Computed values

Within r2SCAN meta-GGA, orthorhombic BeMg3SeTe3 (space group Pmm2) is found to have an E_f of -0.98 eV/atom.
tetragonal niobium digermanide (space group I4/mmm) was studied in DFT (PBEsol), where its E_f equals -0.37 eV/atom. When NbGe2 (P6222) is measured, the formation enthalpy is -0.301 eV/atom (298 K).
Within rMS-RPBEl, orthorhombic MoWSi2 (space group Imm2) is found to have an E_f of -0.13 eV/atom.
Within PET-OMat-S (machine-learned potential), monoclinic FePTe (space group P2_1/c) is found to have an E_f of -0.38 eV/atom.
Within r2SCAN meta-GGA, rhombohedral HgPb4S5 (space group R-3m) is found to have an E_f of -0.56 eV/atom.
Within HSE06 hybrid DFT, rhombohedral Sc3S2 (space group R-3m) (remark: doubtful: it includes the strain energy of another functional's geometry) is found to have an E_f of -1.65 eV/atom.
monoclinic Mg3AsBr3 (space group Pm) was studied in PET-OMAD-S+D3(BJ) (machine-learned potential) (remark: doubtful: it relaxed to a cell whose proportions differ from the given one's by over 8%), where its E_f equals -1.18 eV/atom.
Within SevenNet-l3i5 (machine-learned potential), tetragonal RhNiScSi2 (space group I-4m2) is found to have an E_f of -0.92 eV/atom.